Computed values

URb₃Se₄ [P2/c] | r2SCAN+rVV10 | abs(m_spin) on U (SOC) 1.21 μB
SnTaY [P4/nmm] | r2SCAN | abs(m_spin) on Y (SOC) 0.20 μB | total spin magnetic moment with spin-orbit coupling 0.58 μB per formula unit
AmBaF₅ [C2/c] | r2SCAN | abs(m_spin) on Am (SOC) 5.29 μB
EuBa₂Te₃ [P3̄m1] | r2SCAN+rVV10 | abs(m_spin) on Eu (SOC) 6.87 μB | total spin magnetic moment with spin-orbit coupling 6.98 μB per formula unit
Co2Pt3 [I4/mmm] | r2SCAN | abs(m_spin) on Co (SOC) 2.22 μB | abs(m_spin) on Pt (SOC) 0.34 μB | total spin magnetic moment with spin-orbit coupling 5.21 μB per formula unit
RaCuFeF7 [C2] | r2SCAN+U | abs(m_spin) on Cu (SOC) 0.74 μB | abs(m_spin) on Fe (SOC) 4.02 μB
Au₄TiZr [P4/mmm] | r2SCAN | abs(m_spin) on Zr (SOC) 0.20 μB | abs(m_spin) on Ti (SOC) 0.64 μB | total spin magnetic moment with spin-orbit coupling 0.40 μB per formula unit
CmP₅ [P2₁/m] | r2SCAN | size of the spin moment μS per curium atom with spin-orbit interaction included 6.65 μB